First-principles data

At the r²SCAN+rVV10 level, hexagonal KSrP in P-62m shows an energy of formation of -0.83 eV per atom.
At the DFT-r2SCAN level, orthorhombic cesium tantalate (CsTaO3) in Cmcm shows an energy of formation of -2.64 eV per atom.